Calculated properties

formula	symmetry	case	functional	remark	result
alpha-quartz silicon dioxide	P3₂21	Si monovacancy paired with H in an interstitial position, charge +1, C1 symmetry, local vibrational mode: the 2nd highest of 3 found about its light atoms, mainly a stretch of O-O	DFT-r2SCAN	further local modes may be missing; may depend on the cell's size and k-points	proportion of the vibrational mode's kinetic energy localised on the oxygen of the defect 0.50; fractional contribution to the kinetic energy of the mode from one oxygen atom located 1.21 Å from the defect oxygen 0.50; vibration angle of the defect's O atom with respect to the c-axis 59 degrees
silicon-I	-	substitutional N impurity paired with O in an interstitial position, charge +1, Cs symmetry, local vibrational mode: the highest of 3, an asymmetric Si-O-Si stretch	DFT-r2SCAN	-	proportion of the vibrational mode's kinetic energy localised on the oxygen of the defect 0.80; fractional contribution to the mode kinetic energy from a Si neighbour 1.61 Å away from the O of the defect 0.13; fractional contribution to the mode kinetic energy from a Si neighbour 1.65 Å away from the O of the defect 0.07; angle between ⟨111⟩ and the displacement of the defect O atom 3 degrees